{"formula": "RbAlSe2O8", "sg": "P-3m1", "case": "16 GPa", "xc": "SevenNet-l3i5 (machine-learned potential)", "atomic volume [A^3/atom]": 12.7}
{"formula": "ZrAu2Al", "sg": "Fm-3m", "xc": "EAM (force field)", "incompressibility [GPa]": 112}
{"formula": "Hg4SnS3Te2", "sg": "R3m", "xc": "rev-vdW-DF2", "atomic volume [A^3/atom]": 24.5}
{"formula": "Ti5Ga", "sg": "Cmmm", "xc": "DFT (r2SCAN)", "elastic-constant Debye temperature TD [K]": 414.3}
{"formula": "CsCl-type MnPd", "case": "+2.4% isotropic strain within the (001) plane", "xc": "PBEsol+SOC", "remark": "not the ground state", "total magnetic moment per atom [μ_B/atom]": 2.21}
{"formula": "La2TaNbO8", "sg": "C2", "case": "+1.6% biaxial strain in the (100) plane", "xc": "hybrid DFT (HSE06)", "remark": "doubtful", "CBM effective mass [mₑ]": 2.62}
{"formula": "Rb2CaCl2I2", "sg": "I4/mmm", "xc": "DFT (PBEsol)", "atomic volume [A^3/atom]": 37.1}
{"formula": "FeAlSi2", "sg": "Cmcm", "xc": "PET-OMat-S (machine-learned potential)", "incompressibility [GPa]": 150}
{"formula": "Rb2TeSeS4", "sg": "P1", "case": "+2.4% axial strain in the [001] direction", "xc": "DFT (PBEsol)", "atomic volume [A^3/atom]": 30.6}
{"formula": "LaNbVSi2C", "sg": "P4/mmm", "case": "at 10 GPa", "xc": "DFT (r2SCAN)", "mean density of states in a window of roughly ±0.4 eV centred on EF [states/eV per atom]": 0.509}
{"formula": "Na2ZrSO6", "sg": "R-3", "xc": "DFT (PBEsol)", "remark": "doubtful", "hole effective mass (harmonic mean over directions) [mₑ]": 1.995, "G_VRH [GPa]": 80.94, "VRH Young's modulus [GPa]": 209.0, "elastic stiffness coefficient c44 [GPa]": 69.29, "VRH Poisson's ratio": 0.291, "polycrystalline longitudinal sound velocity [km s⁻¹]": 7.963}
{"formula": "Cu2NiSn", "sg": "P4/mmm", "case": "-1.5% axial strain in the [110] direction", "xc": "r²SCAN+rVV10", "calculated band-gap energy [eV]": 0.00}
{"formula": "CrNiSn", "sg": "F-43m", "xc": "DFT (PBEsol)", "remark": "not the ground state", "elastic stiffness coefficient c12 [GPa]": 86.01, "elastic stiffness coefficient c44 [GPa]": 45.20, "largest local spin magnetic moment μ_spin [μB]": 2.264, "VRH Poisson's ratio": 0.327, "polycrystalline longitudinal sound velocity [km s⁻¹]": 4.750, "transverse sound velocity vt of the polycrystalline aggregate [km s⁻¹]": 2.410}
{"formula": "Hf2Fe2Ir2TlGa", "sg": "P-4m2", "xc": "PET-OMat-S (machine-learned potential)", "lowest Γ-point phonon frequency excluding acoustic modes (imaginary reported as negative) [cm⁻¹]": 59.57}
{"formula": "In2TeSe", "sg": "Fmmm", "case": "-1.5% biaxial strain in the (010) plane", "xc": "vdW-DF-cx", "atomic volume [A^3/atom]": 29.6}
{"formula": "Nb12MoW3", "sg": "I4/mmm", "case": "+1% biaxial strain in the (001) plane", "xc": "DFT (PBEsol)", "calculated band-gap energy [eV]": 0.00}
{"formula": "β-SnS", "sg": "Cmcm", "case": "-2% isotropic strain within the (010) plane", "xc": "MACE-MPA-0 (machine-learned potential)", "E(ε) − E(0) [meV/atom]": 5.785, "half-trace of the in-plane stress tensor (compression negative) [GPa]": -1.799}
{"formula": "Bi2WO6", "sg": "Aea2", "case": "-2% isotropic strain within the (100) plane", "xc": "hybrid DFT (HSE06)", "calculated band-gap energy [eV]": 3.31}
{"formula": "Th2NAsO", "sg": "P2/m", "xc": "HISS", "remark": "doubtful: it includes the strain energy of another functional's geometry", "energy difference ΔE with respect to the P3m1 ordered configuration [meV/atom]": 0.208}
{"formula": "Ta2P", "sg": "Pnma", "xc": "hybrid DFT (HSE06)", "mean density of states in a window of roughly ±0.4 eV centred on EF [states/eV per atom]": 0.420}
{"formula": "cinnabar (HgS)", "sg": "P3_221", "xc": "HSE06+D3", "remark": "doubtful: two programs disagree under rev-vdW-DF2", "calculated band-gap energy [eV]": 2.58, "measured": "band gap = 2.0 eV (α (cinnabar, hexagonal))"}
{"formula": "rock-salt GaSb", "xc": "AM05", "mean density of states in a window of roughly ±0.2 eV centred on EF [states/eV per atom]": 0.548, "Fermi velocity averaged over the Fermi surface [10⁵ m/s]": 11.76}
{"formula": "Fe6CoPt2Mn", "sg": "P4mm", "xc": "SevenNet-0 (machine-learned potential)", "incompressibility [GPa]": 149}
{"formula": "Ni3Co4Ag", "sg": "Cm", "xc": "DFT (PBEsol)", "mean density of states in a window of roughly ±0.2 eV centred on EF [states/eV per atom]": 1.039, "spin polarisation near the Fermi level [%]": -69.79, "largest local spin magnetic moment μ_spin [μB]": 1.719}
{"formula": "W6AgSe8", "sg": "R-3", "xc": "PET-OMat-S (machine-learned potential)", "heat of formation [eV/atom]": -0.29}
{"formula": "Zr3S4Te2", "sg": "C2/m", "xc": "EV93", "mean density of states in a window of roughly ±0.2 eV centred on EF [states/eV per atom]": 0.149}
{"formula": "NiAg5", "sg": "Cmmm", "xc": "SG4", "mean density of states in a window of roughly ±0.2 eV centred on EF [states/eV per atom]": 0.388}
{"formula": "Au3AgIn2", "sg": "P3m1", "xc": "DFT (r2SCAN)", "remark": "doubtful: it includes the strain energy of another functional's geometry", "heat of formation [eV/atom]": -0.05}
{"formula": "LaLu5N6", "sg": "C2/m", "xc": "DFT (r2SCAN)", "heat of formation [eV/atom]": -1.92}
{"formula": "Ag2Al2S3Te", "sg": "C2", "xc": "DFT (PBEsol)", "remark": "without LO-TO splitting", "highest optical phonon frequency at Γ [cm⁻¹]": 425}
{"formula": "PdCoO2 delafossite", "case": "+2% axial strain in the [0001] direction", "xc": "hybrid DFT (HSE06)", "mean density of states in a window of roughly ±0.2 eV centred on EF [states/eV per atom]": 0.081, "E(ε) − E(0) [meV/atom]": 7.102, "axial stress under uniaxial loading (tensile positive) [GPa]": 11.13}
{"formula": "Cu3AsS4", "sg": "I-42m", "xc": "PET-OMAD-S (machine-learned potential)", "incompressibility [GPa]": 82}